First-principles data

When As2GaN3 (P3m1) is calculated with BLYP, the calculated smallest direct gap is 0.310 eV.